Simulation summary

When the complex formed by Ge at the Si position and Al at the Si position in α-quartz silica (P3₂21) (defect charge -1, C1 point symmetry) is calculated with HSE06 at r2SCAN's lattice, the average distance between the defect Al atom and 4 neighboring O atoms is 1.731 Å.